[r2SCAN meta-GGA] tetragonal MoWN in I-4m2: near-Fermi-level density of states (DOS, window half-width ≈ 0.2 eV) = 0.590 states/eV per atom
[DFT (PBEsol)] Pb2HfTiO6 in Pmm2, -0.5% biaxial strain in the (001) plane: longest O–neighbour distance in the first coordination sphere = 2.275 Å, out-of-plane strain ε⊥ for the (001) orientation = 0.770 %
[DFT (PBEsol)] tetragonal InCa in I4/mmm: a = 7.251 Å, c = 8.309 Å, density ρ = 4.710 g cm⁻³, mean nearest-neighbor separation = 3.246 Å
[DFT (PBE)] ZrSiO4 in P2/c, at 6 GPa: longest O–neighbour distance in the first coordination sphere = 1.784 Å, volume strain εV = -3.432 %
[EAM (force field)] orthorhombic AgAuCu2 in Pmm2, (001) biaxial strain, ε = -1%: energy difference ΔE with respect to the unstrained lattice = 1.495 meV per atom, ⟨σ∥⟩ (tension positive) = -1.636 GPa
[DFT-LDA] orthorhombic ScSbSe3 in Pnma: atomic volume = 22.8 Å³/atom
[DFT (PBEsol)] WMoO6 in Cmm2 (remark: doubtful): electron effective mass = 0.39 mₑ
[DFT (PBE)] TiVF6Cl2 in Fm-3m (remark: doubtful): magnetization M = 0.10 Bohr magnetons per atom